Computed values

We ran DFT-r2SCAN on InGa5Al2As8 [C2] (at 1.5 GPa) and found that its volume is 23.0 Å^3/atom. We ran mBJ on Ge2N2O [#36] (+2% uniaxial strain along [010]) (remark: doubtful) and found that its harmonic average of the effective mass of holes over crystal directions is 1.764 mₑ. We ran HSE06+D3 on Ge2H4O2SSe [#7] and found that its a is 5.581 angstrom, its b is 6.393 angstrom, its lattice parameter c is 8.854 angstrom, its crystallographic density Dx is 3.243 g/cc, its ⟨dNN⟩ is 1.609 angstrom and its β (conventional cell) is 108.6 degrees. We ran PET-MAD-S 1.6 (machine-learned potential) on KHgCl3 [Pm-3m] and found that its VRH shear modulus G is 12.06 GPa, its Young's modulus (Voigt–Reuss–Hill average) is 32.20 GPa, its C11 is 56.19 GPa, its C12 is 20.75 GPa, its C44 is 9.27 GPa and its ν_VRH is 0.335. When W2MoCo2Ni7 [#12] (-3% biaxial strain in the (010) plane) is calculated with EAM (force field) (remark: doubtful: it relaxed to a cell whose proportions differ from the given one's by over 8%), the strain-induced change in total energy is 23.92 meV per atom and the half-trace of the in-plane stress tensor (compression negative) is -10.79 GPa. We ran DFT-PBEsol on V5Re6Si [#65] (on the lattice of V5Mn6Si) and found that its N(E) within ~0.4 eV of EF is 0.454 states/eV per atom. When BaCuPS4 [#82] is calculated with PBEsol+D3(BJ), the volume is 24.0 Å^3/atom. We ran DFT-r2SCAN on YAgAl [#189] and found that its volume is 21.2 Å^3/atom. We ran r2SCAN+rVV10 on CuFeBr2I2 [P1] (-2% biaxial strain in the (010) plane) and found that its maximum atom-resolved spin moment is 3.706 Bohr magnetons, its strain-induced change in total energy is 2.442 meV per atom and its half-trace of the in-plane stress tensor (compression negative) is -0.638 GPa. We ran optPBE-vdW on TiIrCoAl [#216] and found that its N(E) within ~0.2 eV of EF is 0.362 states/eV per atom, its average Fermi velocity is 3.473 10⁵ m/s, its spin polarisation of the electronic states near the Fermi level is 87.34 %, its VRH shear modulus G is 88.06 GPa, its Young's modulus (Voigt–Reuss–Hill average) is 230.0 GPa and its C11 is 275.9 GPa. When InAlP2 [P3m1] is calculated with DFT-PBEsol, the harmonic average of the effective mass of holes over crystal directions is 0.297 mₑ. We ran DFT-PBEsol on CaCdOS [#186] (+1.5% uniaxial strain along [0001], other dimensions held) and found that its electron effective mass m* is 0.25 mₑ.